Simulation summary

1. In-Ga-O in the amorphous phase (In:Ga at. ratio 2:1), O atom (bonded to 2 In and 2 Ga; 2.60 Å from the defect) at an O vacancy holding one H (charge -1; as H on metal; the missing O was bonded to 3 In and 1 Ga; nearest metals In at 1.9 Å, Ga at 2.1 Å, In at 2.1 Å, In at 2.6 Å and In at 3.3 Å): r2SCAN meta-GGA (remark: such values missed their lab check; a learned potential made the glass; the structure isn't a minimum in HSE06; it may ionize in a larger cell; metals trap two of the electrons, and in HSE06 such forms are almost never as stable as charge +1) ¹⁷O quadrupole coupling C_Q (eQV_zz/h) -3.49 MHz, quadrupolar asymmetry parameter ηQ 0.25
2. single Sc atom on freestanding 1H-MoSe2 monolayer with two adjacent Se column vacancies (four Se atoms missing), landing site, 77 atoms in the sheet supercell: HSE06+rVV10 on r2SCAN+rVV10 geometries highest occupied level relative to vacuum on the atom side -5.00 eV, LUMO energy relative to the vacuum level on the atom's side -4.34 eV
3. thermally activated (plasma-free) ALD of Al3Ta on Al3Ta(110) with Al termination, exposures in the order TaCl5, Al(CH3)2Cl, H2, doses: 10 Pa for 2 s then 100 Pa for 10 s then 100 Pa for 10 s, with 5 s purges: a mean-field microkinetic model on RPBE//rev-vdW-DF2 (worse than guessing on published processes) (remark: this model missed its lab check; saturation is unsure, as dense layers rebuild the surface; self-limited growth, off the film's composition, with solid C favoured; the amount may depend on the film's assumed reach) net growth per cycle of aluminum at a deposition temperature of 300 °C 4.7 atoms/nm²
4. ordered Mg0.5Zn0.5O in No. 26, Sn_Zn, alloy with an ordered atomic arrangement: r2SCAN with HSE06 band edges (remark: an unsure finite-size correction) zero-phonon transition energy for hole capture by the q = +1 defect 2.70 eV, reorganisation energy λ for hole capture by a centre of charge +1 0.78 eV, average phonon energy ⟨ħω⟩ for hole trapping at a defect of charge +1 69 meV, lower bound on the HR factor for hole capture at charge +1 11.3, ΔEb (classical, nonradiative hole capture, q = +1) 1.18 eV, FWHM at room temperature of the luminescence from hole capture by a centre of charge +1 0.59 eV
5. a-InGaZnO (In:Ga:Zn = 1:3:6), Zn atom (neighbours O at 1.96, 1.98, 2.07 and 2.24 Å; H at 1.68 Å; nearest metal Zn at 2.74 Å; 1.68 Å from the defect) at two interstitial H from a split H2 (charge 0; as one H on metal and a hydroxyl; the metals nearest to either H are Zn at 1.7 Å, Zn at 1.8 Å, Ga at 2.3 Å, Zn at 2.5 Å and In at 2.7 Å): r2SCAN meta-GGA (remark: such values missed their lab check; a learned potential made the glass) C_Q(⁶⁷Zn) 11.8 MHz, quadrupolar asymmetry parameter ηQ 0.83
6. shorted capacitor of monoclinic (P21/c) HfO2 (001) between Ta-ended TaN(111) electrodes, 8 cation planes thick, clamped to the polar phase's lattice, twofold axis a along the polar phase's long axis, rock-salt TaN strained to fit the film, abrupt single-domain model: TASK on r2SCAN+rVV10 geometries (remark: not checked against measurements) magnitude of the film's internal electric field along the surface normal 0.0 MV/cm
7. gas-phase formation of NbH3Cl2 and HCl from NbH2Cl3 and H2 by protonolysis: PBE0-D3(BJ)//ωB97X-D3(BJ) (remark: the same calculation in ωB97M-V missed its lab check on activation energies; the saddle lies below the separated products) activation enthalpy at 298 K relative to the separated reactants on the singlet surface 109.7 kJ/mol
8. Ni grown by thermal ALD on Ni(111) with the Ni(dmap)2/HI/H2 sequence, doses: 10 Pa for 2 s then 100 Pa for 10 s then 100 Pa for 10 s, with 5 s purges, dmap: 1-dimethylamino-2-propoxide: a mean-field microkinetic model on optB88-vdW//rev-vdW-DF2 (worse than guessing on published processes) (remark: this model missed its lab check; the model has no sink for the precursor's carbon, so any that stays limits growth; no sign that the precursor is stable) upper bound of the ALD temperature window, 50–400 °C scan 325 °C
9. regular O atom near the interface of nitrided SiO2 on the polar faces of 4H-SiC, 0.6 Å into the amorphous SiO2 from interface 2, the C face, (000-1), of 4H-SiC against nitrided SiO2, total charge +1, reaction: H in a bond of the channel → H on the interface's O: r2SCAN meta-GGA (remark: one path at one site in one model; only H's modes are counted; not checked against measurements) ZPE correction to Ea,fwd with ordinary hydrogen (protium) -0.097 eV, zero-point correction to the forward migration or reaction barrier for ²H -0.068 eV, ΔZPE‡_rev (H) -0.140 eV, zero-point energy correction to the reverse barrier for deuterium -0.099 eV, ZPE correction to the reaction energy (H) 0.043 eV, reaction-energy shift from zero-point motion for ²H 0.031 eV
10. (110)-oriented germanium with hydrogen surface termination outside the reaction site, band of the symmetric B-H stretch of BH2 bonded to Ge (one mode per cell) at the reacting site after the step BH3(g) → BH2* + H* (at two bonded surface atoms (bare Ge and bare Ge)), 1.4 nm² surface cell: r2SCAN+rVV10 (remark: the product may have lower forms) average bond length for the stretching mode 1.192 angstrom, Cartesian spring constant between the bonded atoms along the internuclear axis 22.5 eV/Å²
11. monoclinic zirconia, Cd_Zr, overall spin moment 1 μB when the defect charge is +1, 0 μB when it is 0: HSE06 hybrid DFT (remark: the same atoms are lower as another defect; the host also self-traps holes; such energies were too low in their lab check) vertical photoionization energy for hole emission from charge state +1 1.96 eV
12. a CuInP2S6-type monolayer of CuGaP2Se6 at the transition state of uniform reversal with its dipole like the polar form's, the polar form is taken with its dipole pointing up, in an applied vertical field D/ε0, positive upward, atoms held fixed: DFT (PBEsol) (remark: not checked against measurements) energy relative to its polar form at -2 V/nm 21.89 meV per 10-atom cell, energy relative to its polar form at -1 V/nm 26.51 meV per 10-atom cell, energy relative to its polar form at -0.4 V/nm 29.34 meV per 10-atom cell, energy relative to its polar form at 0 V/nm 31.26 meV per 10-atom cell, energy relative to its polar form at 0.4 V/nm 33.19 meV per 10-atom cell, energy relative to its polar form at 1 V/nm 36.14 meV per 10-atom cell